Simulation summary

Crystal  Space group  System  Functional  E_form [eV/atom]
AlInSe2  P4/mmm  1 + 1 superlattice  rSCAN  -0.44